First-principles data

| Compound | Symmetry | System | Method | Result | experimental value |
|---|---|---|---|---|---|
| Cs2Y2Ti3O10(001) surface | P-1 | - | r2SCAN+U+rVV10 | ionization potential (IP) 2.82 eV | - |
| SnTe3 | P4/nmm | - | r2SCAN | heat of formation -0.07 eV atom⁻¹ | - |
| TlSe-type thallium monosulfide | - | - | r2SCAN | electronic part of the relative permittivity at the r²SCAN level 8.54 | - |
| Lu2ZrO5 | Cmcm | - | G0W0@r2SCAN (with r2SCAN's spin-orbit coupling added) | calculated Eg^dir (G0W0+SOC) 6.30 eV; calculated difference between the direct and fundamental band gaps (G0W0+SOC) 0.20 eV | - |
| CsGaSe2 | C2/c | - | r2SCAN | heat of formation -1.16 eV atom⁻¹ | - |
| Rb2Y3BO4N2 | R-3m | - | r2SCAN | heat of formation -2.49 eV atom⁻¹ | - |
| KBa14GdSc16O40 | Pm | (20-1) surface | r2SCAN | γ_surf 0.86 J m-2 | - |
| CuNbO3 | C2/m | - | HSE06 | calculated band gap 2.25 eV | band gap = 2.0 eV (monoclinic) |
| Ge2WO2F6 | Pc | - | HSE06 | calculated band gap 4.22 eV | - |
| Ni9As8 | Fm-3m | - | r2SCAN+rVV10 | incompressibility 123 GPa | - |
| ScHf8TiN12 | P-1 | - | r2SCAN | maximum magnetic moment on an individual atom 0.49 μB; μ0M 0.00 T; unsigned degree of spin polarisation at EF 0.00 %; ferromagnetic stabilization energy relative to the lowest competing magnetic order -18 meV per magnetic atom | - |
| PdPt3Pb4 | P6_3/mmc | - | r2SCAN | crystallographic density Dx 14.19 g/cc; ΔE vs. competing phases 0 meV atom⁻¹; atomization energy per atom 4.36 eV atom⁻¹; electronic DOS g(EF) 0.45 per eV per atom | - |